DFT results

Within r²SCAN+D3(BJ), KOsOCl4 (C2/m) (+0.8% uniaxial strain along [010]) is found to have a density of states N(E) averaged over approximately E_F ± 0.2 eV of 0.534 states/eV per atom, a spin polarization near the Fermi level of -67.79 %, an energy relative to the unstrained structure of 1.023 meV/atom and a longitudinal stress in uniaxial tension (+) or compression (−) of 1.804 GPa.
SnPtS₃Se (Pm) was studied in DFT-LDA, where its conduction-band effective mass equals 0.50 m_0.
Hf2TiIrO8 (C2/m) was studied in GGA-PBEsol, where its calculated bandgap equals 0.00 eV.
Ag₂CeN₂ (P3̄m1) was studied in r²SCAN-L, where its density of states N(E) averaged over approximately E_F ± 0.2 eV equals 0.177 states/eV per atom.
Pt2AgIn4 (R-3m) was studied in DFT-LDA, where its ΔE_f equals -0.30 eV atom⁻¹.
Within PET-OMat-S+D3(BJ) (machine-learned potential), ordered CdS₀.₂Te₀.₈ (Imm2) is found to have a shear modulus (VRH average) of 13.25 GPa, an aggregate Young's modulus Y (VRH) of 35.99 GPa, a ν_H of 0.358, a polycrystalline P-wave velocity of 3.258 km s⁻¹, a transverse wave speed c_T in a polycrystalline solid of 1.533 km s⁻¹ and a Debye characteristic temperature from elastic data of 160.9 K.
FeNiSe (P3̄m1) (at the lattice parameters of FeNiTe) was studied in rev-vdW-DF2, where its total magnetic moment per atom equals 0.96 μ_B/atom.
When HgS (cinnabar, P3121) is measured, the longitudinal speed of sound is 2.4 km/s and the transverse speed of sound is 1.27 km/s. Within vdW-DF3-opt1, β-HgS (F-43m) is found to have a shear modulus (VRH average) of 13.26 GPa, an aggregate Young's modulus Y (VRH) of 36.99 GPa, an energy per atom referenced to the P3221 structure of 34.07 meV/atom, a ν_H of 0.395, a polycrystalline P-wave velocity of 3.194 km s⁻¹ and a transverse wave speed c_T in a polycrystalline solid of 1.333 km s⁻¹.
Ag₂PbS₃ (Cc) was studied in HSE (remark: doubtful: the gap is so narrow that the bands may be crossed or inverted), where its calculated smallest valence-to-conduction band gap at the same k-point equals 0.203 eV.
Within HSE06@PBE, BaPbZr₂O₆ (Amm2) is found to have a calculated bandgap of 5.13 eV.
Within GGA-PBEsol, ordered Cs₂Cd₀.₅Zn₀.₅Ge (C2/m) (+3% isotropic strain within the (001) plane) (remark: doubtful: the gap is so narrow that the bands may be inverted) is found to have a conduction-band effective mass of 0.40 m_0.
CuZnAs (P6₃mc) (-4.5% isotropic strain within the (112̄0) plane) was studied in GGA-PBEsol, where its density of states N(E) averaged over approximately E_F ± 0.2 eV equals 0.092 states/eV per atom, its energy relative to the unstrained structure equals 32.14 meV/atom and its avg. in-plane stress (+ = tension) equals -6.883 GPa.
Within r²SCAN+rVV10, Ga₅N₄Sb (R3m) (+0.5% isotropic strain within the (0001) plane) is found to have a density of states N(E) averaged over approximately E_F ± 0.2 eV of 0.124 states/eV per atom, an energy relative to the unstrained structure of 0.682 meV/atom and an avg. in-plane stress (+ = tension) of 1.645 GPa.
CsScS₂ (P6₃/mmc) (external pressure of 0.5 GPa) was studied in HSE, where its relative change in volume ΔV/V_0 equals -0.989 %.
Within GGA-PBEsol, FeCo₃Pt₃ (Cm) (at the lattice parameters of FeCo₃Ni₃) is found to have a total magnetic moment per atom of 0.90 μ_B/atom.
Within HSE, V₆WPd (Cmmm) (remark: doubtful: it includes the strain energy of another functional's geometry) is found to have a ΔE vs. I4/mmm order of -41.18 meV/atom.